{"formula": "the aqueous cleavage of the Si-O bond of SiH3-OSiH3 (a cluster model of hydrogen silsesquioxane) by acid hydrolysis with H3O⁺", "case": "3 further explicit waters, etchant at 1 mol/L, associative path", "xc": "LC-ωPBE-D3(BJ)/SMD//B3LYP-D4", "remark": "this method missed its lab check; probably too high, as the hydronium must stay beside the bond", "Δ‡G at 25 °C (greatest increase from the reactants or any preceding local minimum) [kJ/mol]": 73.8, "per-bond log10 TST rate (rate in s⁻¹) for 1 M etchant at T = 25 °C": -0.1}